{"compound": "atomic H on the Ti(0001) surface", "system": "1.9 H atoms/nm², most stable site", "method": "rev-vdW-DF2", "remark": "magnetic, but relaxed without spin", "frequency ν of the softest of the three localized H modes with the host held fixed [cm⁻¹]": 984, "wavenumber ν̃ of the second highest of three localised hydrogen vibrations in a static lattice [cm⁻¹]": 992, "highest of the three vibrational frequencies of H (host atoms fixed) [cm⁻¹]": 1009}
{"compound": "Al₃O₃N in the amorphous state", "system": "reaction Al-O + NH3 → Al-NH2 + H-O of one molecule with one Al-O bond, at one 1.77 Å bond picked as typical, with the attacked Al bonded to 3 O and 1 N, and the leaving O to 3 Al at angles of 112° and 114° to the bond", "method": "r2SCAN+rVV10", "remark": "barely checked against measurements; a learned potential made the glass; other bonds change too; probably about 0.2 eV too low, to judge by coupled cluster on molecules; the search is unsure in glasses with a metal; the attacked bond doesn't fully break; a higher saddle may lie on the way", "E_TS (vs. free gas + empty glass) [eV]": 3.20}
{"compound": "bare Ge(001)-2×1 surface", "system": "reaction B(CH3)3(g) → B(CH3)2* + CH3* (dissociative adsorption; the two halves go to the two atoms of one dimer) at whichever two nearby dimer atoms give the lowest path (bare Ge and bare Ge), 2.56 nm² cell", "method": "rev-vdW-DF2//r2SCAN+rVV10", "remark": "not checked against measurements", "precursor-state adsorption energy before reaction (negative = bound) [eV]": -0.44, "reaction energy ΔE, separated reactants → product [eV]": -0.85}
{"compound": "bare Mo(110)", "system": "band of the symmetric Mo-F stretch of F bonded to three Mo (one mode per cell) at the reacting site before the step F* + BF2* → BF3 (earlier: BF3 dissociates at its bond to F), 1.1 nm² cell", "method": "DFT (PBEsol)", "remark": "not checked against measurements", "per-cell infrared absorption intensity for light polarized normal to the surface [km/mol]": 2.0}
{"compound": "rhodium aluminide", "space_group": "Pm3̄m, cubic", "system": "W diffusing by the vacancy mechanism, on Rh's site, paired with a vacancy of Rh", "method": "RPBE on r2SCAN geometries", "remark": "not checked against measurements", "solute–vacancy binding energy (positive = attractive) [eV]": -0.03}
{"compound": "short-circuited metal/insulator/metal stack of monoclinic P21/c Hf₀.₅Zr₀.₅O₂(001) with N-terminated TiN(111) contacts on both sides", "system": "8 cation planes thick, ordered alloy, clamped to the polar phase's lattice, twofold axis a along the polar phase's long axis, rock-salt TiN strained to fit the film, abrupt single-domain model, at the wider of its two interfaces", "method": "r2SCAN+rVV10", "remark": "not checked against measurements; an electrode reconstructed; the film reconstructed here", "area-normalised count of contacts from film oxygen to electrode titanium [per nm²]": 2.5, "minimum O(film)–Ti(electrode) interatomic distance d_min [Å]": 1.77, "mean separation of film O and electrode Ti atoms in contact across the interface [Å]": 1.86, "area-normalised count of contacts from film hafnium to electrode nitrogen [per nm²]": 3.8, "minimum Hf(film)–N(electrode) interatomic distance d_min [Å]": 2.14, "mean separation of film Hf and electrode N atoms in contact across the interface [Å]": 2.27}
{"compound": "rutile germanium(IV) oxide", "system": "Ni dopant on a Ge site, charge -1, spin 1/2, about D2h symmetry, nucleus: O with 2 Ge at 1.85 to 1.88 Å and 1 Ni at 1.88 Å, 1.88 Å from the atom with the most spin, mean of 4 alike", "method": "PBEsol on HSE06 geometries", "isotropic ¹⁷O HFCC [MHz]": -14.4, "axial component of the ¹⁷O hyperfine tensor, (A∥ − A_iso)/2 [MHz]": -1.90, "¹⁷O quadrupole coupling constant [MHz]": 8.94, "Voronoi spin population of the atom [electrons]": 0.004}
{"compound": "hafnium zirconate", "space_group": "Pc, monoclinic", "system": "complex of H at an interstitial site and an Al dopant on a Zr site, net spin 1 μB at charge -1 and 0 μB at charge -2, in a metastable form at charge -2", "method": "HISS", "remark": "one charge is never the lowest (negative U)", "offset ΔQ of the potential energy curve minima for charge states -1 and -2 [amu^½ Å]": 3.15, "largest atom displacement on changing charge state, -1/-2 [Å]": 0.20}
{"compound": "substitutional Al on a Si site at the C54 TiSi₂(001)/Ta-terminated WC-type TaN(0001) coincidence interface", "system": "one solute atom per 1.38 nm², matched at 7:19 surface cells, rotated by 4.2°, TaN strained by -1.2% and -1.8%, with a the shortest axis and c the longest", "method": "r2SCAN meta-GGA", "remark": "this method missed its lab check; an idealized interface, with no sites tried inside the TaN; the host has moments that may be an artifact; the conductor would break within itself first", "effect of solute on work of separation, per solute atom, Rice-Wang (positive = cohesion-enhancing, negative = embrittling), TiSi₂-side fracture surface carrying the solute [eV]": -0.48, "solute-induced change in the work of separation per unit area, with the solute left on the TiSi₂ fracture surface [J m⁻²]": -0.06}
{"compound": "o-hafnium(IV) oxide", "space_group": "Pca2₁, orthorhombic", "system": "complex of an O vacancy defect and a Sr dopant on a Hf site, in its lowest form at each charge", "method": "HSE06 hybrid DFT", "remark": "not checked against measurements", "minimum eigenvalue of the elastic dipole tensor P(q = -2), electron chemical potential at the VBM (positive for a defect that expands the host) [eV]": 10.2, "intermediate principal value of the elastic dipole tensor (positive = expansive) for charge state -2, Fermi level at the VBM [eV]": 16.1, "most positive principal value of the elastic dipole tensor for charge state -2, Fermi level pinned at the VBM (positive for an expansive defect) [eV]": 20.2}
{"compound": "an intermediate of the gas-phase protolysis MoO(NH2)3Cl + NH3 → MoO(NH2)4 + HCl", "system": "singlet, whose only reacting bonds are the old H-N and the new Mo-N, off the path", "method": "PBE0-D3(BJ)//ωB97X-D3(BJ)", "remark": "not checked against measurements", "298 K enthalpy referenced to the isolated reactants [kJ/mol]": 16.9}
{"compound": "Ru atom migration along the coincidence-matched Cu(111)/TiN(111) heterointerface with Ti-terminated TiN", "system": "matched at 4:3 surface cells, rotated by 30°, TiN strained by -2.4% and -2.4%", "method": "DFT (PBEsol)", "remark": "the same calculation in r2SCAN missed its lab check; an idealized interface; may depend on the cell's width", "energy of interstitial or interstitialcy Ru above the most favourable Ru configuration there [eV]": 3.33}
{"compound": "a single B adatom on Ta(100)", "method": "r2SCAN+rVV10", "remark": "this method missed its lab check on barriers", "surface migration energy by the hopping mechanism, easiest direction [eV]": 2.193}
{"compound": "exchange reaction TiH₂Br₂(g) + SiH₄(g) → TiH₃Br(g) + SiH₃Br(g)", "method": "collision-limit rate theory on ωB97M-V//ωB97X-D3(BJ)", "remark": "not checked against measurements; no saddle was found, and the real rate may be far lower; the pair may lose H2 instead", "upper bound on log10(reaction probability per collision) at 100 °C (high-pressure limit)": -15.9, "upper bound on log10(reaction probability per collision) at 200 °C (high-pressure limit)": -12.4, "upper bound on log10(reaction probability per collision) at 300 °C (high-pressure limit)": -10.1, "upper bound on log10(reaction probability per collision) at 400 °C (high-pressure limit)": -8.5}
{"compound": "bilayer of H-MoSTe (Te-Mo-S from the bottom) on H-MoSTe (S-Mo-Te from the bottom) midway between AbA BaB and AbA CbC stacking", "system": "sites lettered from the bottom, anions in capitals", "method": "HSE06-D3(BJ) on r2SCAN+rVV10 geometries", "remark": "not checked against measurements; sensitive to the layer spacing, which this method didn't relax", "energy relative to AbA BaB stacking [meV per unit cell]": 70.80}
{"compound": "the product complex of the gas-phase silylation Ir(EtCp)(CO)2 + SiH4 → Ir(SiH3)(CO)2 + EtCpH", "system": "singlet; EtCpH: 1-ethylcyclopentadiene", "method": "PW6B95-D3(BJ)//ωB97X-D3(BJ)", "remark": "not checked against measurements", "298 K enthalpy referenced to the isolated reactants [kJ/mol]": -18.2}
{"compound": "Mo₃Al", "space_group": "Pm3̄n, cubic", "system": "freestanding 1.42-nm-thick (100)-oriented thin film, 11 atomic layers, both faces Al/Mo-terminated, 300 K, current along the less conductive in-plane <100> axis", "method": "PBEsol + non-self-consistent spin-orbit coupling on rescaled r2SCAN geometries", "remark": "not checked against measurements", "ballistic conductance divided by width (G_b/W) [G₀/nm]": 9.49, "area-normalized ballistic conductance [×10¹⁵ S/m²]": 0.520, "ballistic G/A as a fraction of the bulk value": 0.939, "electrical conductivity normalized to the bulk value for the same constant relaxation time": 0.699}
{"compound": "dititanium nitride", "space_group": "P4₂/mnm, tetragonal", "system": "I at a vacancy trap on the N sublattice, I next to 8 Ti and 3 N, host Ti displaced off the lattice sites", "method": "r2SCAN meta-GGA", "remark": "not checked against measurements; the lowest interstitial has a host atom off its site, which may take a high barrier to reach; in the undisturbed crystal it would dissolve less, bind to vacancies more strongly and perhaps move faster; the small cell strains the interstitial, raising its energy", "interstitial I–vacancy binding energy without zero-point correction (positive = attractive) [eV]": 1.20, "vacancy trapping energy of interstitial iodine with zero-point correction (positive when trapping is favorable) [eV]": 1.20}
{"compound": "clean Ir(111) single-crystal surface", "system": "ordered monolayer of the carboxylic acid C13H26O2 (R-COOH → RCOO* + ½ H2, R = dodecyl), 5.24 molecules per nm², 1 per cell", "method": "optB88-vdW on rev-vdW-DF2 geometries", "remark": "not checked against measurements; a thicker slab probably binds a little more strongly", "grafting energy per molecule from the vapour onto the ungrafted surface (favourable when negative) [eV]": -2.10}
{"compound": "homogeneous gas reaction in which IrCl₃ oxidatively adds CH₄ to afford IrH(CH₃)Cl₃", "method": "ωB97M-V on a saddle from the learned potential OrbMol-v2", "remark": "not checked against measurements; DFT didn't confirm this saddle; strong spin-orbit coupling is left out", "electronic energy of the transition state for step 1 of 2 on the singlet pathway relative to the separated reactants [kJ/mol]": 41.4, "electronic energy of the transition state for step 2 of 2 on the singlet pathway relative to the separated reactants [kJ/mol]": 49.5}
{"compound": "SiOₓ (amorphous, x = 1.75, cell formula Si₄₀O₇₀)", "system": "reaction Si-O + H2 → Si-H + H-O of one molecule with one Si-O bond, at one 1.65 Å bond picked for a low transition state, with the attacked Si bonded to 2 O and 2 Si, and the leaving O to 2 Si at an angle of 146° to the bond", "method": "rev-vdW-DF2 on r2SCAN+rVV10 geometries", "remark": "barely checked against measurements; the glass is a bond-switching model; probably about 0.2 eV too low, to judge by coupled cluster on molecules", "E_TS (vs. free gas + empty glass) [eV]": 1.84, "reaction barrier measured from the molecule's most stable state beside the bond [eV]": 1.94}
{"compound": "rhombohedral YOF", "space_group": "R-3m", "system": "interstitial Pd", "method": "DD-RSH-CAM", "remark": "a lower state may be missing; less sure for a partly filled d or f shell; a charge may not be stable; the host's gap may be too wide; this method missed its lab check", "transition level ε(3+/2+) measured from the VBM [eV]": 2.24, "transition level ε(3+/2+) measured down from the CBM [eV]": 6.28}
{"compound": "amorphous Ga-Zn mixed oxide with a molar Ga-to-Zn ratio of 1:5", "system": "Ga atom (with a share of the trapped electrons; neighbours O at 1.89, 1.92 and 1.94 Å; nearest metal Zn at 2.46 Å; 1.58 Å from the defect) at an O vacancy holding one H (charge -1; as H on metal; the missing O was bonded to 1 Ga and 3 Zn; nearest metals Ga at 1.6 Å, Zn at 1.7 Å, Zn at 2.1 Å, Zn at 2.2 Å and Zn at 3.0 Å)", "method": "r2SCAN meta-GGA", "remark": "such values missed their lab check; a learned potential made the glass; it may ionize in a larger cell; metals trap two of the electrons, and in HSE06 such forms are almost never as stable as charge +1", "nuclear quadrupole coupling constant C_Q of ⁷¹Ga [MHz]": -18.4, "electric field gradient asymmetry parameter": 0.49}
{"compound": "elementary step N₂* → 2N* on the Rh(100) surface", "method": "rev-vdW-DF2", "remark": "this method missed its lab check", "activation energy (E_a) relative to the adsorbed reactant state [eV]": 1.37, "transition-state energy relative to the gas-phase reactant [eV]": 0.63}
{"compound": "α-beryllium monoxide", "system": "H at an interstitial site, net spin 0 μB at charge +1 and 1 μB at charge 0, in a metastable form at charge 0", "method": "r2SCAN meta-GGA", "remark": "one charge is never the lowest (negative U); this method missed its lab check", "transition level ε(1+/0) measured from the VBM [eV]": 6.00, "transition level ε(1+/0) measured down from the CBM [eV]": 2.56}
{"compound": "Co", "space_group": "P63/mmc", "system": "free-standing 0.79 nm thick (0001) film, 4 atomic layers, with 9.6 O atoms/nm² adsorbed in an ordered layer on the top face", "method": "RPBE on rescaled PBEsol geometries", "highest atom-resolved magnetic moment [μB]": 1.79, "lowest signed atom-resolved magnetic moment (positive along the largest moment) [μB]": 0.09, "net total of the atom-resolved magnetic moments (9-atom cell) [μB]": 13.41}
{"compound": "AlCl₃* on Al–Ni-terminated NiAl(110) with 3.7 preadsorbed Cp groups per nm²", "system": "1.64 nm² cell", "method": "RPBE//rev-vdW-DF2", "remark": "the same calculation in rev-vdW-DF2 missed its lab check on clean surfaces; an adsorbed state may be short-lived", "surface binding energy of the adsorbate, E_b (negative if bound) [eV]": -0.43}
{"compound": "zinc-blende gallium monoarsenide", "space_group": "F4̄3m, cubic", "system": "complex of a C dopant on an As site and an As antisite on the Ga site, in its lowest form at each charge", "method": "r2SCAN meta-GGA", "minimum eigenvalue of the elastic dipole tensor P(q = +1), electron chemical potential at the VBM (positive for a defect that expands the host) [eV]": -10.9, "intermediate principal value of the elastic dipole tensor (positive = expansive) for charge state +1, Fermi level at the VBM [eV]": -10.3, "most positive principal value of the elastic dipole tensor for charge state +1, Fermi level pinned at the VBM (positive for an expansive defect) [eV]": -10.3}
{"compound": "amorphous Ga-Zn mixed oxide with a molar Ga-to-Zn ratio of 2:1", "system": "O atom (bonded to 2 Ga and 2 Zn; 3.65 Å from the defect) at interstitial H (charge +1; as a hydroxyl; nearest metals Ga at 2.4 Å, Ga at 2.5 Å, Zn at 2.5 Å, Ga at 2.6 Å and Ga at 3.4 Å)", "method": "HSE06 on r2SCAN geometries", "remark": "such values missed their lab check; a learned potential made the glass; includes a lasting rearrangement of the glass", "NQCC C_Q for ¹⁷O [MHz]": 2.73}
{"compound": "an extra Co atom in amorphous Y2O3", "system": "charge 0, mean over cells' lowest sites", "method": "HSE06 on r2SCAN geometries", "remark": "not checked against measurements; a learned potential made the glass; the glass settled further in some cells", "insertion energy relative to an isolated Co atom [eV]": -1.87}
{"compound": "non-crystalline In–Ga–Zn oxide with [In]:[Ga]:[Zn] = 2:1:2", "system": "O atom (bonded to 2 In and 1 Zn; to 3 In and 1 Zn without the defect; 3.62 Å from the defect) at an O vacancy (charge 0; the missing O was bonded to 2 In and 2 Ga; nearest metals In at 1.9 Å, Ga at 2.1 Å, Ga at 2.2 Å, In at 2.4 Å and Zn at 2.9 Å)", "method": "LAK on r2SCAN geometries", "remark": "such values missed their lab check; a learned potential made the glass; it may ionize in a larger cell", "NQCC C_Q for ¹⁷O [MHz]": 4.63}
{"compound": "monoclinic gallium sesquioxide", "system": "complex of an O vacancy defect and a Sn dopant on a Ga site, on the Ga site with 6 O neighbours at a mean 2.00 Å and the O site with 4 Ga neighbours at a mean 2.01 Å, net spin 1 μB at charge +2 and 0 μB at charge +1, in a metastable form at charge +2 and +1", "method": "HSE06 hybrid DFT", "remark": "one charge is never the lowest (negative U); the pair isn't bound at some charges; such values missed their lab check", "emission linewidth at 0 K for electron capture by the +2 charge state [eV]": 0.44}